Simulation summary

Task: estimate the CCSD(T) with measured sublimation enthalpies result for the reaction IrCp(CO)2(g) + 1/2 H2(g) → Ir(s) + CpH(g) + 2 CO(g).
Answer: ΔH_298K for the reaction 0.96 eV

Task: estimate the CCSD(T) with measured sublimation enthalpies result for the reaction Mo((CH3)3CN)2Cl2(g) + 5 HCOOH(g) → Mo(s) + 2 CH3CN(g) + 9 HCHO(g) + 2 HCl(g) + H2O(g).
Answer: ΔH_298K for the reaction 10.10 eV

Q: What does ωB97M-V with measured sublimation enthalpies give for the net reaction RuO4(gas) + 8 N2H4(gas) → Ru(solid) + 8 NHNH(gas) + 4 H2(gas) + 4 H2O(gas) (remark: this method missed its lab check)?
A: The ΔH_298K for the reaction is -0.32 eV.

Q: What does ωB97M(2) with measured sublimation enthalpies give for the reaction Rh(C2H4)2Cp(g) + 5/2 CH3OH(g) → Rh(s) + 2 C2H4(g) + 5/2 HCHO(g) + 5/2 C2H2(g) + 5/2 H2(g) (remark: the same calculation in ωB97M-V missed its lab check)?
A: The ΔH_298K for the reaction is 7.59 eV.